Computed values

- CoSi$_2$(111) (bare, Si-Co-Si termination), P atom (bonded to 3 Si and Co of the surface) of reacted PCl3 (split into P (on Co and Si), 2 × Cl (on Si) and Cl (on Co and Si)), coverage = 0.91/nm2: r²SCAN+rVV10 (remark: other products may be lower) shortest bond length P-Si (to the surface) 2.37 Å, longest bond length P-Si (to the surface) 2.49 Å, bond length P-Co (to the surface) 2.38 Å, height above the adsorbate-free surface's top heavy atom -0.2 Å